First-principles data

hexagonal terbium gallium arsenide TbGaAs [P-6m2, #187]
functional: LDA
remark: doubtful
mean density of states in a window of roughly ±0.2 eV centred on EF: 2.152 states/eV per atom

SnGeSi [P3m1]
functional: r2SCAN
mean density of states in a window of roughly ±0.2 eV centred on EF: 0.021 states/eV per atom

fcc Rh, at 5 GPa
functional: LDA
mean density of states in a window of roughly ±0.2 eV centred on EF: 1.287 states/eV per atom
mean Fermi speed: 6.202 10⁵ m/s

bcc Pd
functional: r2SCAN
mean density of states in a window of roughly ±0.2 eV centred on EF: 1.234 states/eV per atom
mean Fermi speed: 4.918 10⁵ m/s
energy relative to the I4/mmm phase: 2.66 meV per atom

Nb4SiCN2 [C2/m], +4.5% biaxial strain in the (001) plane, other dimensions held
functional: PBE
mean density of states in a window of roughly ±0.2 eV centred on EF: 0.434 states/eV per atom
energy relative to the unstrained structure: 82.91 meV per atom
average of the two in-plane principal stresses (tension taken as positive): 19.36 GPa

rock-salt InN
functional: LDA
mean density of states in a window of roughly ±0.2 eV centred on EF: 0.018 states/eV per atom
Voigt–Reuss–Hill shear modulus: 109.8 GPa
modulus of elasticity (Hill average): 276.0 GPa
ν_VRH: 0.257
longitudinal wave velocity of the polycrystalline aggregate: 6.239 km/s
aggregate shear-wave velocity VS: 3.568 km/s

β-MoGe2 [I4/mmm, #139], +0.5% biaxial strain in the (001) plane
functional: revTPSS
mean density of states in a window of roughly ±0.2 eV centred on EF: 0.201 states/eV per atom
mean Fermi speed: 3.988 10⁵ m/s

orthorhombic silver indium tin antimonide Ag5InSnSb [Pmm2, #25], +3% biaxial strain in the (001) plane, other dimensions held
functional: PBEsol
mean density of states in a window of roughly ±0.2 eV centred on EF: 0.314 states/eV per atom
average of the two in-plane principal stresses (tension taken as positive): 4.729 GPa

hexagonal CoNiP [P-62m, #189]
functional: PBE
remark: doubtful
mean density of states in a window of roughly ±0.2 eV centred on EF: 0.578 states/eV per atom

orthorhombic titanium niobium tantalum silicide Ti2NbTaSi4 [Pmmm, #47]
functional: revPBE
mean density of states in a window of roughly ±0.2 eV centred on EF: 0.533 states/eV per atom

tetragonal Fe-Co-Pt-Ni compound Fe5CoPtNi [P4/mmm, #123], -0.8% uniaxial strain along [010]
functional: PBE
mean density of states in a window of roughly ±0.2 eV centred on EF: 0.961 states/eV per atom
spin polarization ratio near the Fermi energy: -47.49 %
maximum atom-resolved spin moment: 2.627 μ_B

siderite (FeCO3) [R-3c], +2.25% shear strain between [1-100] and [0001]
functional: PBEsol
mean density of states in a window of roughly ±0.2 eV centred on EF: 0.897 states/eV per atom
spin polarization ratio near the Fermi energy: -100 %
maximum atom-resolved spin moment: 3.587 μ_B
energy relative to the unstrained structure: 0.674 meV per atom
shear component of the stress tensor: 1.035 GPa
observed: unstrained FeCO3 (calcite type, R-3c): ordered moment 5 μB (for Fe, neutron diffraction)

orthorhombic Hf-Zr-Au-Ag compound HfZr5Au2Ag [Fmm2, #42]
functional: r2SCAN
mean density of states in a window of roughly ±0.2 eV centred on EF: 0.475 states/eV per atom

rhombohedral VTaCSi [R3m, #160], +2.4% biaxial strain in the (0001) plane
functional: PBE
mean density of states in a window of roughly ±0.2 eV centred on EF: 0.841 states/eV per atom
mean Fermi speed: 3.566 10⁵ m/s
energy relative to the unstrained structure: 9.657 meV per atom
average of the two in-plane principal stresses (tension taken as positive): 5.162 GPa

cubic Li-Hf-Au compound LiHfAu2 [Fm-3m, #225], at 2 GPa
functional: RPBE
mean density of states in a window of roughly ±0.2 eV centred on EF: 0.593 states/eV per atom
mean Fermi speed: 6.127 10⁵ m/s

Pt2NiCu3 [P-3m1]
functional: PBE
mean density of states in a window of roughly ±0.2 eV centred on EF: 0.822 states/eV per atom
spin polarization ratio near the Fermi energy: -49.17 %
maximum atom-resolved spin moment: 0.706 μ_B